S3SbSc4 (#194) / r²SCAN / density: 4.26 g/cm³ / energy above competing phases: 38 meV/atom / cohesive energy: 5.28 eV/atom / states at Fermi level: 0.55 per eV per atom
MgBeSi2As4 (I-42m) / r²SCAN / density: 3.85 g/cm³ / energy above competing phases: 74 meV/atom / cohesive energy: 3.58 eV/atom
Hf3SSe2 (#189) / r2SCAN+rVV10 / density: 10.91 g/cm³ / energy above competing phases: 10 meV/atom / cohesive energy: 6.27 eV/atom / states at Fermi level: 0.06 per eV per atom
BeNi3Zn2 (#123) / r²SCAN / density: 8.25 g/cm³ / energy above competing phases: 8 meV/atom / cohesive energy: 3.77 eV/atom / states at Fermi level: 0.26 per eV per atom
aluminium sulphide (#141) / r²SCAN / density: 2.68 g/cm³ / energy above competing phases: -67 meV/atom / cohesive energy: 4.45 eV/atom; vs experiment: Al2S3 (P61): cohesive energy = 4.59 eV per atom (heats of formation); Al2S3 (hexagonal, P63mc): density = 2.37 g/cm³
HLa2O2P (#63) / r2SCAN+D4 / density: 5.44 g/cm³ / energy above competing phases: 2 meV/atom
CoK2O8RbV2 (#12) / r2SCAN+rVV10 / density: 3.71 g/cm³ / energy above competing phases: 38 meV/atom / cohesive energy: 5.16 eV/atom
NiO5Te2 (#15) / r2SCAN+U / density: 5.80 g/cm³ / energy above competing phases: 60 meV/atom; vs experiment: NiO5Te2 (Pnma): density = 5.71 g/cm³ (single crystal)
AsGdO (#38) / r²SCAN / density: 7.20 g/cm³ / cohesive energy: 5.72 eV/atom / states at Fermi level: 0.146 per eV per atom
Ge2Te3 (P1) / r2SCAN+rVV10 / density: 4.98 g/cm³ / energy above competing phases: 18 meV/atom / cohesive energy: 3.16 eV/atom
MoSi4Ti (#22) / r²SCAN / density: 5.19 g/cm³ / energy above competing phases: 35 meV/atom / cohesive energy: 5.30 eV/atom / states at Fermi level: 0.28 per eV per atom
MgN2SrZn (#143) / r²SCAN / density: 4.93 g/cm³ / energy above competing phases: 26 meV/atom / cohesive energy: 3.58 eV/atom